Calculated properties

kermesite (antimony oxysulfide) | HSE06 + spin-orbit coupling | undoped electrical conductivity over relaxation time along the best-conducting direction at 900 K 0.00021 ×10¹⁸ per Ω m s | undoped electrical conductivity normalised by relaxation time τ (second principal axis, 900 K) 4.2e-05 ×10¹⁸ per Ω m s | undoped electrical conductivity normalised by relaxation time τ (third principal axis, 900 K) 6.3e-06 ×10¹⁸ per Ω m s